Computed values

## α-aluminium oxide, Ir(Al), charge +3, spin 3/2, about C3 symmetry, nucleus: O with 3 Al at 1.92 to 2.15 Å and 1 Ir at 1.94 Å, 1.94 Å from the atom with the most spin, mean of 3 alike
HSE06 hybrid DFT results
principal ¹⁷O hyperfine value (smallest in size): -1.80 MHz
principal ¹⁷O hyperfine value (middle in size): 4.52 MHz
principal ¹⁷O hyperfine value (largest in size): -9.94 MHz
core-polarization part of the isotropic ¹⁷O hyperfine coupling: 4.22 MHz

## water attack facilitated by NH3(aq) on the SiN_x model cluster Si(NHSiH3)2(NH2)-NHSiH3 with rupture of the Si–N bond, 3 extra explicit H2O, [etchant] = 1 M, associative pathway
ωB97M-V/C-PCM//B3LYP-D4 results
remark: this method missed its lab check; ωB97M-V's Si-N barriers are far below those from measured etch rates
Gibbs energy barrier at 25 °C (largest rise from the reactants or any minimum reached first): 82.5 kJ/mol
log10 of the Eyring rate per bond in s⁻¹ (25 °C, 1 mol/L of etchant): -1.7

## zinc(II) oxide (ZnO) (space group P6_3mc, #186), wurtzite, equibiaxial tensile strain in the (10-10) plane, out-of-plane stress relaxed
r2SCAN meta-GGA results
strain energy (at 0.8% biaxial strain): 1.0 meV/atom
strain energy (at 2% biaxial strain): 5.8 meV/atom
strain energy (at 4% biaxial strain): 23.1 meV/atom
strain energy (at 6% biaxial strain): 51.9 meV/atom
strain energy (at 8% biaxial strain): 91.7 meV/atom
strain energy (at 10% biaxial strain): 141.4 meV/atom

## hydroxylated m-HfO2(001) slab with 7.6 bridge-bonded OH per nm² of surface, F atom (in C5HF6O2; bonded to C; one of 6 alike) of reacted hexafluoroacetylacetone (enol) (split into C5HF6O2 (on Hf) and H (on O)), surface coverage 0.95 nm⁻²
r2SCAN+rVV10 results
remark: other products may be lower
bond length F-C: 1.34 Å
height above the adsorbate-free surface's top heavy atom: 5.6 Å

## a shorted capacitor of polar (Pca21) Hf0.5Zr0.5O2 (111) between Pt(111) electrodes, 6 cation planes thick, ordered alloy, fcc Pt strained to fit the film, abrupt single-domain model, polarization counted from cubic fluorite, with Nb in place of all the outermost cations and 1/2 O added for each outermost cation at its top interface, polarized toward the top interface
TASK on r2SCAN+rVV10 geometries results
remark: not checked against measurements; an electrode reconstructed; rough, as the potential in the film isn't linear; the film became distorted at an interface; an electrode reconstructed in the reference capacitor
shift of the top interface's electron barrier from the stoichiometric interface's: -0.49 eV

## diamond-cubic Ge (space group Fd-3m), As on Ge's site next to a vacancy of Ge, at the measured lattice, charge -1, atom: Ge with 3 Ge at 2.45 to 2.46 Å and 1 As at 2.48 Å, 2.5 Å from the defect
r2SCAN ΔSCF results
remark: such values missed their lab check; the ground state's spin is unsure; one k-point can split like atoms by about 0.3 eV
core-level Ge 2p binding-energy shift (relative to the perfect crystal): -0.12 eV
initial-state part of the Ge 2p shift (relative to the perfect crystal): -0.11 eV
final-state (screening) part of the Ge 2p shift (relative to the perfect crystal): -0.01 eV

## GeTe (space group R3m), polar rhombohedral structure, in shear on (0001) along [-12-10], other stresses relaxed
r2SCAN meta-GGA results
remark: this method missed its lab check; the functionals may not fail in the same way
ratio of the ideal strength to the shear modulus: 0.043

## dissociation of NbF5* into NbF4* and F* on the Si-terminated NbSi2(10-12) surface precovered with 13.7 Si atoms/nm², surface cell area 1.53 nm²
harmonic transition-state theory on RPBE//rev-vdW-DF2 results
remark: a ligand has nearly left the adsorbed molecule; the layer has a lower arrangement that the search missed; may be too fast, as any rise to the separated fragments isn't counted
log10 of the forward rate constant in s⁻¹ (200 °C): 12.8
log10 of the forward rate constant in s⁻¹ (300 °C): 12.8
log10 of the forward rate constant in s⁻¹ (400 °C): 12.7